Within DFT-r2SCAN, Sc2ZrP2 in P4/mbm is found to have an elastic constant (C11) of 219 GPa, an elastic constant (C12) of 55.1 GPa, an elastic constant (C13) of 60.7 GPa, an elastic constant (C33) of 183 GPa, an elastic constant (C44) of 70.4 GPa and an elastic constant (C66) of 87.7 GPa.

Within r2SCAN+U, NiCo2AsO6 in R3 is found to have an elastic constant (C11) of 385 GPa, an elastic constant (C12) of 144 GPa, an elastic constant (C13) of 124 GPa, an elastic constant (C33) of 306 GPa, an elastic constant (C44) of 75.3 GPa and an elastic constant (C14) of 6.7 GPa.

Within DFT-r2SCAN, antiperovskite Fe3SnC in Pm-3m is found to have an elastic constant (C11) of 279 GPa, an elastic constant (C12) of 81.3 GPa and an elastic constant (C44) of 69.1 GPa.

Within DFT-r2SCAN, Co4Pd3 in I4/mmm is found to have an elastic constant (C11) of 356 GPa, an elastic constant (C12) of 95.5 GPa, an elastic constant (C13) of 155 GPa, an elastic constant (C33) of 231 GPa, an elastic constant (C44) of 111 GPa and an elastic constant (C66) of 51.8 GPa.

Within DFT-r2SCAN, Ti4Ta2Al3C3 in C2/c is found to have an elastic constant (C11) of 339 GPa, an elastic constant (C12) of 69.6 GPa, an elastic constant (C13) of 88.2 GPa, an elastic constant (C22) of 337 GPa, an elastic constant (C23) of 89.1 GPa and an elastic constant (C33) of 296 GPa.

Within DFT-r2SCAN, Ta7Nb in I4/mmm is found to have an elastic constant (C11) of 286 GPa, an elastic constant (C12) of 151 GPa, an elastic constant (C13) of 161 GPa, an elastic constant (C33) of 275 GPa, an elastic constant (C44) of 68.3 GPa and an elastic constant (C66) of 55.3 GPa.

Mg2Au9 in C2/m was studied in DFT-r2SCAN, where its elastic constant (C44) equals 42.7 GPa, its elastic constant (C55) equals 24.5 GPa, its elastic constant (C66) equals 44.0 GPa, its elastic constant (C15) equals -7.2 GPa, its elastic constant (C25) equals -0.2 GPa and its elastic constant (C35) equals 6.9 GPa.

Y3Mg3RhCuAg in P-6 was studied in DFT-r2SCAN, where its elastic constant (C11) equals 87.4 GPa, its elastic constant (C12) equals 44.2 GPa, its elastic constant (C13) equals 60.7 GPa, its elastic constant (C33) equals 85.6 GPa and its elastic constant (C44) equals 29.0 GPa.

Within DFT-r2SCAN, ZrTiAg2Ge4 in P4mm is found to have an elastic constant (C11) of 188 GPa, an elastic constant (C12) of 103 GPa, an elastic constant (C13) of 76.3 GPa, an elastic constant (C33) of 158 GPa, an elastic constant (C44) of 62.9 GPa and an elastic constant (C66) of 92.6 GPa.

Within r2SCAN+rVV10, Sr3AlSb3 in Cmce is found to have an elastic constant (C44) of 20.1 GPa, an elastic constant (C55) of 17.5 GPa and an elastic constant (C66) of 19.4 GPa.

Nb2Co4P3 in P-62m was studied in DFT-r2SCAN, where its elastic constant (C11) equals 409 GPa, its elastic constant (C12) equals 171 GPa, its elastic constant (C13) equals 167 GPa, its elastic constant (C33) equals 373 GPa and its elastic constant (C44) equals 137 GPa.

Within DFT-r2SCAN, WAlGe in Fdd2 is found to have an elastic constant (C11) of 393 GPa, an elastic constant (C12) of 123 GPa, an elastic constant (C13) of 71.8 GPa, an elastic constant (C22) of 428 GPa, an elastic constant (C23) of 97.3 GPa and an elastic constant (C33) of 323 GPa.

Within DFT-r2SCAN, Zr3PN in Cmcm is found to have an elastic constant (C44) of 90.8 GPa, an elastic constant (C55) of 129 GPa and an elastic constant (C66) of 140 GPa.

Within DFT-r2SCAN, Sr3Ag4Si4 in Immm is found to have an elastic constant (C44) of 30.4 GPa, an elastic constant (C55) of 38.8 GPa and an elastic constant (C66) of 30.7 GPa.

Ba3NbF10 in Cmcm was studied in DFT-r2SCAN, where its elastic constant (C11) equals 98.2 GPa, its elastic constant (C12) equals 49.0 GPa, its elastic constant (C13) equals 55.3 GPa, its elastic constant (C22) equals 96.3 GPa, its elastic constant (C23) equals 47.5 GPa and its elastic constant (C33) equals 111 GPa.

Within r2SCAN+U+rVV10, FeSO3·3H2O in P2_1/c is found to have an elastic constant (C46) of -1.8 GPa.

Within DFT-r2SCAN, CaMn3Ge2 in P6_3/mmc is found to have an elastic constant (C11) of 120 GPa, an elastic constant (C12) of 62.5 GPa, an elastic constant (C13) of 21.2 GPa, an elastic constant (C33) of 93.6 GPa and an elastic constant (C44) of 33.8 GPa.

Within DFT-r2SCAN, BaAu2O4 in I4_1/a is found to have an elastic constant (C16) of 15.7 GPa.

Within DFT-r2SCAN, ZrTi2O in Cmmm is found to have an elastic constant (C44) of 74.2 GPa, an elastic constant (C55) of 105 GPa and an elastic constant (C66) of 87.1 GPa.

Ca(H2SO4)2(HSO4)2 in P-1 was studied in r2SCAN+rVV10, where its elastic constant (C11) equals 25.9 GPa, its elastic constant (C12) equals 23.6 GPa, its elastic constant (C13) equals 9.9 GPa, its elastic constant (C22) equals 57.6 GPa, its elastic constant (C23) equals 12.2 GPa and its elastic constant (C33) equals 22.0 GPa.

Within DFT-r2SCAN, Rb3TeO4F in P-43m is found to have an elastic constant (C11) of 36.8 GPa, an elastic constant (C12) of 22.8 GPa and an elastic constant (C44) of 14.8 GPa.

Within DFT-r2SCAN, calcite LuBO3 in R-3c is found to have an elastic constant (C11) of 305 GPa, an elastic constant (C12) of 128 GPa, an elastic constant (C13) of 113 GPa, an elastic constant (C33) of 182 GPa, an elastic constant (C44) of 73.0 GPa and an elastic constant (C14) of 31.0 GPa.

Cu2In2Se3S in C2 was studied in DFT-r2SCAN, where its elastic constant (C46) equals 0.2 GPa.

Within DFT-r2SCAN, GeSi15 in P1 is found to have an elastic constant (C24) of 0.0 GPa, an elastic constant (C25) of 0.0 GPa, an elastic constant (C26) of 0.0 GPa, an elastic constant (C34) of 0.0 GPa, an elastic constant (C35) of 0.0 GPa and an elastic constant (C36) of 0.0 GPa.

Mn5Fe2 in C2/c was studied in DFT-r2SCAN, where its elastic constant (C46) equals 32.9 GPa.

Within DFT-r2SCAN, Ca2ZnMoO6 in P2_1/c is found to have an elastic constant (C11) of 240 GPa, an elastic constant (C12) of 105 GPa, an elastic constant (C13) of 113 GPa, an elastic constant (C22) of 242 GPa, an elastic constant (C23) of 123 GPa and an elastic constant (C33) of 232 GPa.

CsO3 in P2_1/c was studied in DFT-r2SCAN, where its elastic constant (C11) equals 25.0 GPa, its elastic constant (C12) equals 11.7 GPa, its elastic constant (C13) equals 11.2 GPa, its elastic constant (C22) equals 20.9 GPa, its elastic constant (C23) equals 10.6 GPa and its elastic constant (C33) equals 36.7 GPa.

Ta4RhPt3 in C2/m was studied in DFT-r2SCAN, where its elastic constant (C46) equals -14.9 GPa.

La2InTe in Cmcm was studied in r2SCAN+rVV10, where its elastic constant (C44) equals 17.2 GPa, its elastic constant (C55) equals 61.9 GPa and its elastic constant (C66) equals 18.7 GPa.

Within DFT-r2SCAN, DyNiIn2 in Cmcm is found to have an elastic constant (C11) of 143 GPa, an elastic constant (C12) of 57.0 GPa, an elastic constant (C13) of 89.3 GPa, an elastic constant (C22) of 141 GPa, an elastic constant (C23) of 55.6 GPa and an elastic constant (C33) of 133 GPa.

YRuSi2 in P21/m was studied in DFT-r2SCAN, where its elastic constant (C11) equals 257 GPa, its elastic constant (C12) equals 108 GPa, its elastic constant (C13) equals 75.6 GPa, its elastic constant (C22) equals 187 GPa, its elastic constant (C23) equals 98.0 GPa and its elastic constant (C33) equals 257 GPa.

Ba2Ga7Sn in P-4m2 was studied in DFT-r2SCAN, where its elastic constant (C11) equals 74.2 GPa, its elastic constant (C12) equals 46.4 GPa, its elastic constant (C13) equals 31.7 GPa, its elastic constant (C33) equals 95.8 GPa, its elastic constant (C44) equals 47.2 GPa and its elastic constant (C66) equals 34.4 GPa.